Computed values

Crystal  Symmetry  Method  Result
Ba2Mg2Zn15  R-3m, No. 166  r²SCAN  principal component of the electric field gradient at the barium site 2.11 ×10²¹ V/m²; Ba-site field-gradient asymmetry parameter 0.00; modulus of the barium nuclear quadrupole coupling e²Qq/h 12.0 MHz; highest NQR transition frequency for Ba 6.01 MHz; principal component of the electric field gradient at the magnesium site 0.43 ×10²¹ V/m²; Mg-site field-gradient asymmetry parameter 0.00
CaCo4In6  I-42m, No. 121  r²SCAN  principal component of the electric field gradient at the calcium site 2.04 ×10²¹ V/m²; Ca-site field-gradient asymmetry parameter 0.29; modulus of the calcium nuclear quadrupole coupling e²Qq/h 2.02 MHz; highest NQR transition frequency for Ca 0.428 MHz; principal component of the electric field gradient at the cobalt site -3.09 ×10²¹ V/m²; Co-site field-gradient asymmetry parameter 0.79